First-principles data

With LDA, we obtain for W3Ru (Pm-3n) (in the Ta3Ru lattice) a DOS near EF (about ±0.2 eV) of 1.140 states/eV per atom. Calculations on InGa2PAs2 (Cm) with PET-OMat-S (machine-learned potential) yield a lowest ω_opt(Γ) (< 0 if imaginary) of 59.72 cm⁻¹, a direction-averaged lattice contribution to the thermal conductivity at 300 K of 16.74 W/(m·K) and a κl,avg (300 K, no isotope scattering) of 16.86 W/(m·K). Calculations on RhPd2In3 (P4/mmm) with r²SCAN yield an intrinsic resistivity at 300 K of 15 micro-ohm cm. With PET-MAD-S 1.6 (machine-learned potential), we obtain for Li2AgSn (Fm-3m) a ΔHf of -0.3 eV/atom. With GGA-PBEsol, we obtain for Ca2TaNO3 (Cmcm) a lowest ω_opt(Γ) (< 0 if imaginary) of -160.8 cm⁻¹. Calculations on Y2AgGe (Amm2) with r²SCAN yield a ρ_calc of 6.155 g/cc, a mean nearest-neighbour distance of 2.913 Å, a lattice parameter a of 4.289 Å, a unit-cell parameter b of 4.110 Å, a lattice parameter c of 10.97 Å and a mean bond length between the Ag site and its 9 nearest neighbours of 3.016 Å. Calculations on MgZn3O4 (P-43m) (at 6 GPa) with GGA-PBEsol yield a lowest ω_opt(Γ) (< 0 if imaginary) of 118.5 cm⁻¹, a direction-averaged lattice contribution to the thermal conductivity at 300 K of 30.55 W/(m·K) and a κl,avg (300 K, no isotope scattering) of 33.80 W/(m·K). Calculations on LaAu4Sb (F-43m) with HSE yield an average volume per atom of 22 Å3/atom. With r²SCAN, we obtain for Ti6Ga2C (P4/mmm) (+2% [001] uniaxial strain) an average volume per atom of 15 Å3/atom. With PET-OMAD-S+D3(BJ) (machine-learned potential), we obtain for PdS2Cl2 (C2/m) an average volume per atom of 19 Å3/atom. Calculations on Ti4Si2CN (P-3m1) with HSE yield a calculated energy band gap of 0.0 eV. With PET-OMat-S (machine-learned potential), we obtain for Sc2InYN4 (C2/m) a bulk modulus B of 172 GPa. With r²SCAN+SOC, we obtain for Ti5WIn2 (I4/mmm) a ΔHf of -0.2 eV/atom. Calculations on MgVO3 (Cmcm) with HSE yield a lowest ω_opt(Γ) (< 0 if imaginary) of 101.0 cm⁻¹. Calculations on KCuH2 (C2/m) with PET-OMAD-S (machine-learned potential) (remark: without LO-TO splitting) yield a highest optical phonon frequency at Γ of 1372 cm⁻¹. With r²SCAN+SOC, we obtain for LuLi5F8 (I-4m2) an electron band mass of 0.73 m_e.